Compound; Space group; System; Functional; Remark; Ionisation energy [eV]; measured
Ca2PdWO6; P21/c; (10-1) surface; r²SCAN; -; 4.74; -
hexagonal K₂Na₇Sb₃; P6₃/mmc, #194; (0001) surface; r²SCAN; -; 1.84; -
AgCrS2; P63mc; (10-10) surface; r²SCAN; -; 5.52; -
trigonal Ge₂TcO₆; P3̄1m, #162; (213̄0) surface; r²SCAN; -; 6.44; -
SiO2; Cmc21; (010) surface; r2SCAN+rVV10; -; 8.31; SiO2 (amorphous): ionisation energy = 9.4 eV
monoclinic Ca₃DyAlTi₃O₁₂; Pc, #7; (010) surface; r²SCAN; 4f levels left out; 6.39; -
orthorhombic ZrSnSe₃; Pnma, #62; (001) surface; r²SCAN; -; 5.42; -
triclinic HgSiS₂F₆; P1̄, #2; (110) surface; r²SCAN; -; 7.26; -
monoclinic CaBe₅P₄; P2₁/c, #14; (001) surface; r²SCAN; -; 4.89; -
monoclinic Li₄Be₃O₅; C2, #5; (100) surface; r²SCAN; -; 4.49; -
orthorhombic praseodymium trihydride; Pmmn, #59; (011) surface; r²SCAN; 4f levels left out; 4.34; -
In12P10S3; Cc; (010) surface; r2SCAN+rVV10; -; 6.04; -